Crystal & Space group & Case & Method & Calculated bandgap [eV] \\
\hline
Ti$_6$Mn$_3$Al$_2$Tl & Cmmm & using the Ti$_6$Mn$_3$TlIn$_2$ cell parameters & HISS+SOC & 0.00 \\